Simulation summary

polar o-ZrO2 co-doped on the cation sublattice with Sr (6.25%) and W (6.25%), cell and ions relaxed to zero stress, single Zr28Sr2W2O64 SQS cell, single-domain state, 1 along the long axis, 3 along P measured from the fluorite phase | LDA (remark: not checked against measurements) | piezoelectric constant d33,f of a clamped film (along c): -6.08 pm/V
polar orthorhombic (Pca21) ZrO2 with Si on 3.12% of the cation sites and Ce on 3.12% of the cation sites, stress-free, one quasi-random Zr30SiCeO64 cell, single domain, axis 1 the long one and 3 along the polarization as counted from fluorite | LDA (remark: not checked against measurements) | piezoelectric constant d33,f of a clamped film (along c): -5.26 pm/V
wurtzite ZnO doped with 50% Ca on the cation sites, zero pressure, one Zn24Ca24O48 SQS, single-domain state | PBEsol (remark: the same calculation in r2SCAN+rVV10 missed its lab check) | piezoelectric constant d33,f of a clamped film (along c): 29.93 pm/V